DFT results

Task: estimate the DFT-HSE06 result for Na3HI2 (C2/c).
Answer: calculated Eg (direct) 5.20 eV and calculated Eg (with SOC) 4.99 eV

Q: What does DFT-HSE06 give for BaBe2As2 (I4/mmm)?
A: The calculated E_gap is 0.7 eV.

Q: What does r²SCAN+rVV10 give for Cs2TlBiSe3 (P213)?
A: The formation energy from the elements is -0.9 eV/atom.

Q: What does r²SCAN+rVV10 give for Pb6Y2HfSn2Te13 (P-1)?
A: The formation energy from the elements is -0.7 eV/atom.